Nb₂SSe (P6̄m2), on the lattice of V2SeS | DFT-PBE | density of states within about 0.2 eV of the Fermi energy: 0.559 states/eV per atom | ⟨v_F⟩: 5.446 10⁵ m/s
AlGaIn₂O₆ (P6̄m2), at 9 GPa | DFT-PBE | lattice constant a: 3.279 Å | c: 11.93 Å | crystallographic density D_x: 6.314 g/cm3 | ⟨d_NN⟩: 1.953 Å | minimum first-shell distance around O: 1.858 Å | maximum first-shell O–neighbour separation r_max: 2.175 Å
GaN₂Y (Cm) | PET-OMAD-S (machine-learned potential) | B_0: 135 GPa
FeF₂ (iron difluoride) (P4₂/mnm) | PBEsol+U (remark: not the ground state) | net magnetization: 1.33 Bohr magnetons per atom [observed: FeF2 (amorphous): saturation moment per atom = 1.3 μB (film, approximate; saturated at high field, below 21 K, magnetization)]
MnP₄Rb₇ (Pmn2₁) | DFT-PBE | formation energy per atom: -0.21 eV per atom
Cs₂F₆NiRb (C2/m) | PBE+U | average volume per atom: 20.0 Å^3/atom
ZrWTe8 (P422) | DFT-PBE (remark: without LO-TO splitting) | top zone-centre optical mode: 197 cm⁻¹
HfS₄Ti (P4̄m2), at 4 GPa | mBJ | computed direct band gap: 0.967 eV
GeO₈SiSn₂ (Cmm2) | DFT-PBE | computed direct band gap: 1.192 eV
Ga₂NbTi (Pmmm) | DFT-PBE | density of states within about 0.2 eV of the Fermi energy: 0.537 states/eV per atom | ⟨v_F⟩: 4.534 10⁵ m/s
SSe₆Zn₇ (Imm2), +1.2% uniaxial strain along [100] | DFT-PBEsol | maximum first-shell S–neighbour separation r_max: 2.369 Å | mean lateral strain ε_lat: -0.359 %
rutile zinc(II) fluoride (P4₂/mnm), -0.8% uniaxial strain along [100] | mBJ | effective mass of electrons: 0.57 m_e
HfS₆Sn₂ (P3̄m1), -2% biaxial strain in the (0001) plane | r²SCAN+D3(BJ) | average volume per atom: 22.1 Å^3/atom
Mo₄SSe₇ (Cm), +0.8% uniaxial strain along [010] | PBE+D3(BJ) | average volume per atom: 19.5 Å^3/atom
Ti2Nb3N5 (C2/m), -1% uniaxial strain along [100] | DFT-r2SCAN | maximum first-shell Nb–neighbour separation r_max: 2.220 Å | mean lateral strain ε_lat: 0.509 %
MgMnS₂ (C2/m) | DFT-PBE (remark: doubtful) | directionally averaged hole effective mass (harmonic mean): 0.653 m_e
VW₂ (Fmmm), +1.6% biaxial strain in the (001) plane | MACE-MPA-0 (machine-learned potential) | strain energy per atom: 11.63 meV/atom | mean in-plane stress σ_∥ (positive = tensile): 7.358 GPa
Co₂NiPtSi₄ (Pm), +2.4% uniaxial strain along [010] | DFT-PBEsol | average volume per atom: 12.5 Å^3/atom
AuNi₃ (Pm3̄m) | DFT-r2SCAN | density of states within about 0.2 eV of the Fermi energy: 1.375 states/eV per atom | ⟨v_F⟩: 2.566 10⁵ m/s | spin polarisation of the electronic states near the Fermi level: -78.60 % | G_Hill: 71.35 GPa | aggregate Young's modulus Y (VRH): 191.1 GPa | C11: 259.9 GPa
Ag₄SeTe (Pc), at 1.5 GPa | DFT-r2SCAN | average volume per atom: 21.3 Å^3/atom
Cd₄MnS₅ (P3m1) | DFT-PBE | average volume per atom: 25.3 Å^3/atom
C₂NbTa (P6̄) | DFT-PBEsol | formation energy per atom: -0.12 eV per atom
CuIn (P3m1) | DFT-PBE | average volume per atom: 19.0 Å^3/atom
Al₂C₃Zr₅ (R3̄m) | DFT-r2SCAN | formation energy per atom: -0.85 eV per atom